[B3LYP-D4/C-PCM with 12 explicit outer waters] aqueous [Sn(NH2OH)(OH)(H2O)2]⁺ ion, seesaw, singlet, ligand bound by 1 O on N, protonated at amine N; ligand, in any protonation state: hydroxylamine: mean bond length from Sn to the ligand's O on N = 2.233 Å, mean Sn–OH bond distance = 2.111 Å, average tin–water bond length = 2.534 Å, total number of HBs donated to the outer solvating waters = 7, number of H-bonds accepted by the solute from the outer waters = 4